r²SCAN run on RuZn7 (Fm-3m), +2% [001] uniaxial strain, lateral dimensions fixed finished: mean nearest-neighbor separation = 2.690 Å, minimum first-shell distance around Ru = 2.690 Å, maximum first-shell Ru–neighbour separation r_max = 2.717 Å
r²SCAN run on NTa3Zn (Cmcm), pressurized to 4 GPa finished: maximum first-shell Zn–neighbour separation r_max = 2.718 Å, volumetric strain = -1.575 %
MACE-MPA-0 (machine-learned potential) run on FeLaSi3 (I4mm), -3% [110] uniaxial strain finished: average volume per atom = 17 Å^3/atom
PET-OMat-S (machine-learned potential) run on As3In8Sb5 (C222), -0.8% [100] uniaxial strain finished: strain energy per atom = 0.735 meV per atom, σ (uniaxial, tension positive) = -1.169 GPa